Formula  Symmetry  Case  Theory  Result
tantalum  Im$\bar{3}$m  Nb on Ta's site at the 1/2⟨111⟩ screw dislocation, Burgers vector b = 1/2⟨111⟩, ξ = ⟨111⟩, linear defect density of 1 per 8.5 Å  PBEsol  nearest-neighbor distance of Nb in the bulk 2.83 angstrom; Löwdin charge of Nb in the bulk 0.05 e
SiC  P63mc  Nb on Si's site at the C core of the basal 30° Shockley partial, 4H polytype, Burgers vector 1/3⟨1-100⟩, line along ⟨11-20⟩, glide plane (0001), core structure: glide set, with its core atoms paired along the line, one defect per 12.3 Å of line  r²SCAN  shortest interatomic distance to Nb at the core in charge state -1 2.04 angstrom; net atomic charge of Nb at the dislocation core from Löwdin population analysis, charge state -1 1.24 e; distance of the lowest-energy site from the dislocation core centre, charge state -1 1.4 angstrom; excess Voronoi cell volume in the defect-free core at its preferred segregation site (charge state -1) 9.1 %